Computed values

## adsorbate-free Ta (110) facet, surface Ta atom (bonded to 10 Ta, and to Si of the adsorbate; 0.1 Å above the adsorbate-free surface's top heavy atom) beside reacted SiCl4 (split into ClSi (on Ta) and 3 × Cl (on Ta)), coverage 0.81 × 10¹⁴ cm⁻²
PBEsol ΔSCF on r2SCAN+rVV10 geometries results
remark: its lab check passed, but had no case like this; other products may be lower
BE(Ta 4f7/2) relative to the Fermi edge with single-line experimental calibration: 22.05 eV
ΔEB(Ta 4f7/2) relative to the substrate line: 0.49 eV